## CoLaN3 (C2/m), substitutional iron on the cobalt site, 8.33% Fe
r2SCAN+rVV10 results
remark: doubtful
net spin magnetisation per cell: 1 μB
largest local magnetic moment (spin contribution): 1.643 μB

## 24R-SiC (R3m), Li substituting for Si (site 4 of 8), 12.5% Li
DFT (LDA) results
remark: doubtful: the moment doesn't fit the electron count, so bands are partly filled on this k-mesh
net spin magnetisation per cell: 0.527 μB
largest local magnetic moment (spin contribution): 0.216 μB

## Sb4Te3 (R-3m), substitutional niobium on the antimony site (6-fold site), 1 in 28
DFT (r2SCAN) results
remark: doubtful: the moment doesn't fit the electron count, so bands are partly filled on this k-mesh
net spin magnetisation per cell: 2.5 μB
largest local magnetic moment (spin contribution): 1.723 μB

## FeRbS2 (Immm), substitutional nickel on the iron site, 1 in 8
DFT (LDA) results
net spin magnetisation per cell: 2 μB
largest local magnetic moment (spin contribution): 3.035 μB

## rutile GeO2, substitutional vanadium on the germanium site, 1 in 8
mTASK results
net spin magnetisation per cell: 1 μB
largest local magnetic moment (spin contribution): 1.122 μB

## LiH3N3C3O3Cl (R3m), S substituting for Cl, 1 in 4
DFT (r2SCAN) results
net spin magnetisation per cell: 1 μB
largest local magnetic moment (spin contribution): 0.518 μB

## AlPSSi, neutral silicon antisite on the aluminum site in a sheet, 48-atom cell
r2SCAN+D4 results
remark: doubtful
net spin magnetisation per cell: 0.490 μB
largest local magnetic moment (spin contribution): 0.020 μB

## stibioclaudetite (AsO3Sb), substitutional lead on the antimony site, 1 in 8
DFT (LDA) results
net spin magnetisation per cell: 1 μB
largest local magnetic moment (spin contribution): 0.279 μB

## HfZrSSe3 (P2/m), neutral Se vacancy (site 3 of 3), 24-atom cell
DFT (LDA) results
remark: doubtful: the moment doesn't fit the electron count, so bands are partly filled on this k-mesh
net spin magnetisation per cell: 1.575 μB
largest local magnetic moment (spin contribution): 0.423 μB

## B6CLi (Amm2), neutral boron vacancy defect (site 3 of 5), 64-atom cell
MS-B86bl results
remark: doubtful
net spin magnetisation per cell: 0.333 μB
largest local magnetic moment (spin contribution): 0.031 μB

## CsH2I (Pmmn), substitutional tellurium on the iodine site, 1 in 8
DFT (r2SCAN) results
net spin magnetisation per cell: 0.999 μB
largest local magnetic moment (spin contribution): 0.454 μB

## InO4Ta (I41md), neutral tantalum antisite on the indium site, 24-atom cell
SCAN results
remark: doubtful: the moment doesn't fit the electron count, so bands are partly filled on this k-mesh
net spin magnetisation per cell: 1.596 μB
largest local magnetic moment (spin contribution): 0.705 μB